First-principles data

r²SCAN predicts that Zr-for-Al substitution at the Σ5 (310)[001] symmetric tilt grain boundary in NiAl of CsCl type (Al-site substitution at the loosest site, GB area per solute 0.78 nm²) (remark: not checked against measurements) has a segregation energy from a substitutional site in bulk NiAl (negative if bound) of -0.84 eV.